## MnFe2PtPd8 [Pmm2]
PET-OMat-S (machine-learned potential) results
shear modulus (Hill average): 63.73 GPa
Young's modulus (Hill average): 167.7 GPa

## SnGeS2 [R-3m]
PET-MAD-S 1.6 (machine-learned potential) results
shear modulus (Hill average): 32.96 GPa
Young's modulus (Hill average): 82.78 GPa
elastic constant C11: 96.55 GPa
elastic constant C12: 28.35 GPa
elastic constant C13: 43.42 GPa
elastic constant C33: 84.88 GPa

## MgCdZn4O6 [Cm]
MACE-MPA-0 (machine-learned potential) results
shear modulus (Hill average): 34.80 GPa
Young's modulus (Hill average): 94.88 GPa

## AlInGa2O6 [P-3m1]
MACE-MPA-0 (machine-learned potential) results
shear modulus (Hill average): 70.99 GPa
Young's modulus (Hill average): 187.6 GPa
elastic constant C11: 268.4 GPa
elastic constant C12: 174.9 GPa
elastic constant C13: 106.2 GPa
elastic constant C33: 273.3 GPa

## BaGeO3 [Amm2], on the lattice of BaSiO3
MACE-MPA-0 (machine-learned potential) results
shear modulus (Hill average): 43.31 GPa
Young's modulus (Hill average): 114.0 GPa
Poisson's ratio (Hill average): 0.316
longitudinal speed of sound in a polycrystal: 5.118 km/s
transverse speed of sound in a polycrystal: 2.656 km/s
elastic Debye temperature: 367.6 K

## Al3SbAs2 [P3m1]
PET-OMAD-S (machine-learned potential) results
shear modulus (Hill average): 32.63 GPa
Young's modulus (Hill average): 82.97 GPa
elastic constant C11: 107.5 GPa
elastic constant C12: 38.29 GPa
elastic constant C13: 32.97 GPa
elastic constant C33: 121.4 GPa

## SmNiFeSn2 [I-4m2]
MACE-MPA-0 (machine-learned potential) results
shear modulus (Hill average): 12.51 GPa
Young's modulus (Hill average): 35.60 GPa
elastic constant C11: 97.91 GPa
elastic constant C12: 54.83 GPa
elastic constant C13: 73.23 GPa
elastic constant C33: 105.8 GPa

## GaBP2 [P-4m2]
SevenNet-l3i5 (machine-learned potential) results
shear modulus (Hill average): 55.72 GPa
Young's modulus (Hill average): 146.0 GPa
elastic constant C11: 217.7 GPa
elastic constant C12: 78.85 GPa
elastic constant C13: 89.71 GPa
elastic constant C33: 199.2 GPa